compound, system, method, d_min(Ru–Ru) [Å], longest Ru–Ru bond [Å], length of the Ru-O bond to the adsorbed species [Å]
Ru(0001) with one hcp-bound O atom per four top-layer Ru atoms (2×2 periodicity), "surface Ru atom (bonded to 9 Ru, and to O of the adsorbate; 1.2 Å below the adsorbate-free surface's top heavy atom) beside intact adsorbed HCOOH, surface coverage 0.99 nm⁻²", r²SCAN+rVV10, 2.58, 2.72, 2.15